According to TASK, interstitial oxygen near the 4H-SiC(1-100)/SiO<sub>2</sub> interface (interface 2, 4.7 Å into a-SiO<sub>2</sub>, charge 0: bonded to 1 O + 1 Si, charge -2: bonded to 2 Si) (remark: one site in one model; the same calculation in HSE06 missed its lab check) has an effective correlation energy U (charge -1) of 0.35 eV.

At the G0W0@ωB97X-D3(BJ)//ωB97X-D3(BJ) level, gaseous CI4 (name: tetraiodomethane) shows a binding energy of occupied level 1 (counted from the highest, with levels of like energy grouped) of 9.3 eV, a binding energy of occupied level 2 (counted from the highest, with levels of like energy grouped) of 10.0 eV, a binding energy of occupied level 3 (counted from the highest, with levels of like energy grouped) of 10.9 eV, a binding energy of occupied level 4 (counted from the highest, with levels of like energy grouped) of 13.8 eV and a binding energy of occupied level 5 (counted from the highest, with levels of like energy grouped) of 18.0 eV.

According to HISS, a single oxygen vacancy with 2 extra F near the amorphous HfO<sub>2</sub>/amorphous SiO<sub>2</sub> heterointerface (model 2) (within non-crystalline HfO<sub>2</sub>, 1.0 Å from interface no. 1) (remark: one site in one model; a lower structure may be missing; not checked against measurements) has a passivation reaction energy (negative if exothermic) exchanging atoms with F2 molecules (Fermi level at mid-gap of amorphous HfO2) of -8.81 eV and a passivation reaction energy (negative if exothermic) from 2 HF, releasing H2 (Fermi level at mid-gap of amorphous HfO2) of -2.73 eV.

According to DD-RSH-CAM, the C<sub>Se</sub> defect in MgZn<sub>7</sub>Se<sub>8</sub> (magnesium zinc selenide) (space group No. 216) (ordered alloy, 16e Wyckoff site, mixed Zn3Mg1 coordination shell, average bond length 2.47 Å) has a distance from the C atom to its nearest neighbour, Se (charge +2) of 1.84 Å, a displacement of the C atom from the lattice site (charge +2) of 1.33 Å, a distance from the C atom to its nearest neighbour, Se (charge +1) of 1.97 Å, a displacement of the C atom from the lattice site (charge +1) of 1.24 Å, a distance from the C atom to its nearest neighbour, Zn (charge 0) of 2.07 Å and a displacement of the C atom from the lattice site (charge 0) of 0.15 Å.

At the hybrid DFT (HSE06) level, a Ca<sub>Ga</sub>-v<sub>O</sub> pair in β-Ga<sub>2</sub>O<sub>3</sub> (charge +3, spin 1, on the Ga site with 4 O at a mean 1.84 Å and the O site with 3 Ga at a mean 1.91 Å, about C1 symmetry, nucleus: Ga with 4 O at 1.81 to 1.91 Å, 1.91 Å from the atom with the most spin, mean of 2 alike) (remark: the isotropic part lacks core polarization) shows an isotropic ⁶⁹Ga hyperfine coupling a of -37.1 MHz and an axial ⁶⁹Ga hyperfine coupling b (A∥ = a + 2b) of -0.57 MHz.

According to r2SCAN on r2SCAN+rVV10 geometries, a vacuum-separated HfO<sub>2</sub> (101) slab containing 8 cation planes and constructed from the non-centrosymmetric orthorhombic structure (space group Pca2_1) (polar c direction, ε<sub>∥</sub> = +1.5% (biaxial), each 37 Å² cell carrying 1 extra OH⁻ on its positive surface and 1 extra H⁺ on its negative surface) (remark: not checked against measurements; the bare film is only metastable) has an energy change from the bare film (per pair of charges put on the faces, taking up H2O, negative if favorable) of -3.005 eV.

At the harmonic transition-state theory on optB88-vdW//rev-vdW-DF2 level, the reaction SiI4* → SiI3* + I* on Mo/Si-terminated tetragonal MoSi2(110) (remark: the same calculation in rev-vdW-DF2 missed its lab check on barriers; the barrier may be too low, as DFT didn't follow the whole path) shows a log10 of the forward rate constant in s⁻¹ (200 °C) of 9.4, a log10 of the forward rate constant in s⁻¹ (300 °C) of 10.0, a log10 of the forward rate constant in s⁻¹ (400 °C) of 10.3, a log10 of the backward rate constant in s⁻¹ (300 °C, per site at unit coverages) of 2.6 and a log10 of the reaction probability per collision from the gas (300 °C) of 0.0.

According to RPBE//rev-vdW-DF2, the surface reaction AlH* ⟶ Al* + H* on the Al/Ru-terminated RuAl(110) slab has an activation barrier from the adsorbed reactant of 0.02 eV.

According to RPBE//r2SCAN+rVV10, the removal of one surface atom as ZrBr(g) on ZrN(100) surface carrying 2.4 adsorbed bromine atoms per nm², with no adsorbates beforehand (simulation cell with a 0.84 nm² cross-section parallel to the surface) (remark: not checked against measurements; an upper bound) has a removal energy (at the easiest site found, with any ligands taken from the surface) of 7.44 eV.

At the RPBE//rev-vdW-DF2 level, the surface reaction MoCl<sub>4</sub>* + H* → MoCl<sub>3</sub>* + HCl* on the Si-terminated Mo<sub>5</sub>Si<sub>3</sub>(110) surface (remark: this method puts whole depositions too far uphill; a bond is so stretched that an adsorbate may be little more than its pieces) shows a reaction energy (each species adsorbed separately) of 0.26 eV.

At the rev-vdW-DF2 level, an ordered monolayer of the amine C6H7N (R-NH2 → RNH2*, R = phenyl) on bare Al(111) (4.15 molecules per nm², 2 per cell) (remark: not checked against measurements; a thicker slab binds a little more weakly; not every molecule is bonded to the surface) shows a reaction energy per molecule (from the uncoated surface and the gas, negative if favourable) of -0.90 eV and a reaction energy per area (from the uncoated surface and the gas, negative if favourable) of -3.7 eV/nm².

At the rev-vdW-DF2 level, the reaction CoCp(CO)* → Co(Cp)* + CO* on Co(0001) (remark: this method missed its lab check) shows an activation barrier from the adsorbed reactant of 0.35 eV.